Within rVV10, a freestanding sheet of rhombohedral magnesium telluride (MgTe) (space group R-3m) (1L) is found to have a cleaving energy of 0.3 J/m2.
The (100) surface of WPd2 (space group Immm) (5.5 Å film) was studied in HSE06 (remark: doubtful: it includes the strain energy of another functional's geometry), where its surface energy per unit area equals 2.2 J/m2.
Within HSEsol, a neutral Sn antisite on the Ga site in orthorhombic ZnGaSnSb₃ (space group Imm2) (30-site supercell) (remark: doubtful) is found to have a density of electronic states g(E) within roughly 0.4 eV on either side of the Fermi level of 0.140 states/eV per atom.
Within r2SCAN, monoclinic VIn₁₅ (space group C2) (pair in the far arrangement) is found to have a minimum V–V separation of 5.604 Å.